{"formula": "Zn_6/α-cristobalite SiO2(101), F coverage 4.9 per nm²", "case": "unreacted with the surface", "xc": "PBEsol", "remark": "the same calculation in r2SCAN+rVV10 missed its lab check; a larger cell may hold a lower, longer shape; the flat form isn't level", "energy difference between heaped or upright and flat-lying structures (former minus latter) [eV]": -0.47}